Calculated properties

According to LDA, rhombohedral PbB2HfO6 (#148) has a formation energy of -2.90 eV/atom.
At the rev-vdW-DF2 level, ScLi2Sb (P4/mmm) (remark: doubtful: it includes the strain energy of another functional's geometry) shows a formation energy of -0.55 eV/atom.
According to PBEsol, monoclinic ZrMoSi2 (#11) has a formation energy of -0.62 eV/atom.
At the PBEsol level, BeZnTe2 (I-42d) shows a formation energy of -0.37 eV/atom.